First-principles data

[DFT (PBEsol)] Cd2Sn2S3Te (space group P3m1): electronic DOS in a window of about ±0.2 eV centered on the Fermi energy = 0.067 states/eV per atom
[DFT (r2SCAN)] NiAl2 (space group P-3m1), -2.4% uniaxial strain along [0001]: electronic DOS in a window of about ±0.2 eV centered on the Fermi energy = 0.377 states/eV per atom
[WC] MoVS3Se (space group P3m1), biaxial ε∥ = -3.6%, (0001) plane: electronic DOS in a window of about ±0.2 eV centered on the Fermi energy = 0.510 states/eV per atom, largest on-site spin moment = 0.001 μB
[revPBE] Cu3Au-type Pt3Zn: electronic DOS in a window of about ±0.2 eV centered on the Fermi energy = 0.956 states/eV per atom, mean magnitude of the group velocity on the Fermi surface = 3.875 10⁵ m/s
[DFT (PBE)] FeBi2Se4, isolated sheet: electronic DOS in a window of about ±0.2 eV centered on the Fermi energy = 0.783 states/eV per atom, DOS spin polarization near EF = -3.81 %, largest on-site spin moment = 0.499 μB
[DFT (r2SCAN)] SnGe2C (space group R3m): electronic DOS in a window of about ±0.2 eV centered on the Fermi energy = 0.051 states/eV per atom
[rev-vdW-DF2] Ni2In-type Co2Ge, under an applied pressure of 20 GPa: electronic DOS in a window of about ±0.2 eV centered on the Fermi energy = 0.949 states/eV per atom
[DFT (PBEsol)] MnS (space group P6_3/mmc), cell parameters taken from MnSe: electronic DOS in a window of about ±0.2 eV centered on the Fermi energy = 0.610 states/eV per atom, mean magnitude of the group velocity on the Fermi surface = 4.020 10⁵ m/s, DOS spin polarization near EF = 26.25 %, largest on-site spin moment = 3.792 μB; vs lab value: unstrained MnS (α, Fm-3m): ordered moment 5 μB (for Mn, 4.2 K)